Q: What does DFT (r2SCAN) give for Be$_4$Te$_3$O (#215)?
A: The length of lattice vector a is 5.214 Å, the mass density is 5.094 g/cm3 and the mean NN distance is 2.046 Å.

Task: estimate the SCAN+rVV10 result for ZrPt$_2$S$_2$Se$_4$ (#156).
Answer: density of states within about 0.2 eV of the Fermi energy 0.105 states/eV per atom

Q: What does MS-B86bl give for Pb$_4$SnSTe$_4$ (#166) ((10$\bar{1}$0) biaxial strain, ε = +1%)?
A: The computed VBM–CBM gap is 0.34 eV.

Task: estimate the LAK result for YSc4InN6 (Pmmm).
Answer: directionally averaged hole effective mass (harmonic mean) 0.439 m_e